Calculated properties

Compound  System  Theory  Remark  Result
amorphous In-Ga-Zn oxide (In:Ga:Zn = 3:1:2)  O atom (bonded to 2 In and 2 Zn; 3.15 Å from the defect) at interstitial H (charge +1; as a hydroxyl; nearest metals Zn at 2.4 Å, In at 2.7 Å, In at 2.7 Å, In at 2.7 Å and Ga at 3.4 Å)  r2SCAN meta-GGA  not checked against measurements; a learned potential made the glass; without the cell's charged background, about 0.2 eV higher per unit of positive charge; with the core hole its sign may differ  O 1s XPS binding energy shift (initial-state approximation) referenced to the mean of all O sites in the defect-free film 0.05 eV; ΔE_B(O 1s, initial state) with respect to the same site in the defect-free cell 0.26 eV
reaction [NbO(OH)4(H2O)]⁻ + HF ⇌ [NbOF(OH)3(H2O)]⁻ + H2O in aqueous solution  -  DLPNO-CCSD(T)/CBS//B3LYP-D4 plus ωB97M-V/SMD solvation with no outer waters  not checked against measurements, and ωB97M-V/SMD's mean absolute error on binding constants is 8.1 log units  log10 equilibrium constant (25 °C) 11.2
gaseous RhF4  name: rhodium tetrafluoride  ωB97M-V//ωB97X-D3(BJ)  -  ground-state multiplicity 4
the reaction SiClI* → SiI* + Cl* on Si-terminated ZrSi2(021) (axes c < a < b)  -  harmonic transition-state theory on rev-vdW-DF2  this method missed its lab check on barriers; the saddle is mainly another motion than the bond's breaking  decadic logarithm of the forward rate coefficient in s⁻¹ at 200 °C 9.9; decadic logarithm of the forward rate coefficient in s⁻¹ at 300 °C 10.3; decadic logarithm of the forward rate coefficient in s⁻¹ at 400 °C 10.6; log10 k_b (s⁻¹ per site, unit coverages) at 300 °C 2.9
InAs (F-43m) with Sn on 6.25% of the In sites (1.1×10²¹ cm⁻³)  periodic array of neutral dopants, at the undoped r2SCAN+rVV10 lattice, no spin-orbit coupling  r2SCAN meta-GGA  the same calculation in HSE06 missed its lab check  Burstein–Moss shift ΔE_BM (undoped host, rigid bands, same electron concentration) 1.569 eV; optical mass for the same number of electrons added to the frozen bands of the undoped host 0.256 m_e; unscreened plasma energy E_p for an equal density of conduction electrons in the frozen band structure of the undoped crystal 2.45 eV
bare W(110)  (cyclopentadienyl)tris(dimethylamido)hafnium adsorbed on a full inhibitor layer of butyl(dimethylamino)dimethylsilane (bound by SiMe2(nBu)(NMe2) → SiC8H20N* + ½ H2; 2.0 per nm²), 1.48 nm² cell  transition-state theory on optB88-vdW//r2SCAN+rVV10  not checked against measurements; with estimated vibrations  Arrhenius activation energy for molecular desorption (250 °C) 1.11 eV; log10[k_des,mol (s⁻¹)] at 150 °C 5.8; log10[k_des,mol (s⁻¹)] at 250 °C 8.4; log10[k_des,mol (s⁻¹)] at 350 °C 10.1
gas-phase elimination of an atomic chlorine anion from HfClBr2⁻ to leave HfBr2  -  ωB97M-V//ωB97X-D3(BJ)  not checked against measurements; spin-contaminated  energy of dissociation at 0 K 2.83 eV
V_O with added Cl near the a-SiO2/a-InGaZnO4 interface (model 2)  at a depth of 1.2 Å in amorphous InGaZnO4 from interface 1  HSE06 hybrid DFT  one site in one model; the defect moves or rebonds away from this site; a nearby site is lower; a lower structure may be missing; not checked against measurements  passivation reaction energy referenced to Cl2 molecules, with the Fermi level at mid-gap of amorphous InGaZnO4 (negative = exothermic) -0.47 eV; energy change on passivation from HCl, evolving 1/2 H2, with the Fermi level at midgap of amorphous InGaZnO4 (exothermic < 0) 0.51 eV
alpha-quartz SiO2  V_O-Ge_Si associate, charge -1, spin 1/2, about C1 symmetry, nucleus: Ge with 3 O at 1.84 to 1.87 Å and 1 Si at 2.62 Å, part of the defect and with the most spin  DD-PBE0 on HSE06 geometries  a lower, rearranged state exists; the isotropic part lacks core polarization  a_iso(⁷³Ge) -512 MHz; uniaxial part (A∥ − A_iso)/2 of the Ge-73 hyperfine tensor -12.4 MHz
wz-GaN with a cation-site Gd concentration of 16.7%  (0001) epitaxial film, biaxial strain of 0%, alloy modelled by one Ga40Gd8N48 SQS, spatially uniform P reversal passing through hexagonal BN-like layers  DFT-LDA  the same calculation in r2SCAN+rVV10 missed its lab check; real films switch at far lower fields  forward-switching intrinsic E_c, from the steepest gradient of the energy–polarization path 38.0 MV/cm; E_c,int from the path's maximum slope, backward direction 37.8 MV/cm
aminated monoclinic HfO2(001), with 3.8 bridging NH2 and 3.8 bridging OH per nm²  Hf atom (in C6H18HfN3; bonded to 3 N, and to N and 2 O of the surface) of the adsorbed product of the step N-H* + Hf(NMe2)4 → N-Hf(NMe2)3* + HNMe2, coverage 0.95 per nm²  r2SCAN ΔSCF on r2SCAN+rVV10 geometries  its lab check passed, but had no case like this; the surface is metastable, as it has a lower form; its calibration, in a metal, may not carry over; the product may have lower forms; less sure for a transition metal in a compound  Hf 4f7/2 BE (vs. E_vac of the adsorbate-free surface, one-point calibration to experiment) 19.86 eV
single V atom on freestanding pristine monolayer SnS2 in the 1T phase  TS for passing through the sheet  r2SCAN+rVV10  -  energy penalty for distorting the sheet 6.72 eV
CH2CH adsorbed on Si-terminated C49-TiSi2(021) (axes a < c < b)  -  RPBE//rev-vdW-DF2  the same calculation in rev-vdW-DF2 missed its lab check  E_f (vs. CH4(g), H2(g)) 2.26 eV
α-AlF3(01-12) at the hexacoordinated surface site  ligand transfer F* + TiCl4 → Cl* + TiFCl3, which hands Cl to a top Al atom (originally bonded to 6 F), 1.92 nm² supercell  HSE06-D3(BJ)//r2SCAN+rVV10  r2SCAN+rVV10 missed its lab check on barriers; a higher saddle may lie on the way; a lower path may exist  energy barrier from the adsorbed state 1.38 eV; saddle-point energy relative to the separated reactants -0.11 eV; reverse activation energy from the adsorbed products 0.90 eV; effective barrier including desorption, defined as the largest rise from any state to a later state 1.60 eV
bare (100) face of TiN  reaction MoO2Br2 → MoO2Br* + Br* at a full inhibitor layer of butanethiol (bound by BuSH → C4H9S* + ½ H2; 5.6 per nm²), 1.78 nm² periodic slab, gas held at 10 Pa  transition-state theory on r2SCAN+rVV10  not checked against measurements; from a constrained structure, not a true saddle; other bonds change too; the inhibitors move aside, over an unknown barrier; the product can fall back, so it assumes a further step that takes 1 s; the reference layer relaxed to a lower form; the top may be a constrained point on the way into the layer; with estimated vibrations  log₁₀ of the net reaction rate per surface site (s⁻¹) at 250 °C, side reactions ignored -8.5; log₁₀ of the net reaction rate per surface site (s⁻¹) at 400 °C, side reactions ignored -6.7; log₁₀ of the net reaction rate per surface site (s⁻¹) at 550 °C, side reactions ignored -6.3
(2×2) phase of fcc-site O on Ir(111) at 1/4 ML coverage  Pt atom (in C9H15Pt; bonded to 8 C) of the adsorbed product of the step Pt(MeCp)Me3 → C9H15Pt* + H* (Pt(MeCp)Me3 dissociates at a C-H bond of the ring's methyl), coverage = 0.98/nm2  r2SCAN on r2SCAN+rVV10 geometries  the product may have lower forms  Bader effective charge of platinum in the ground state 0.49 e; Bader charge of Pt with the core hole (hole charge included) 0.45 e; extra electrons in the adsorbate's Bader volumes with the core hole relative to the ground state (overestimate of charge transfer) 0.80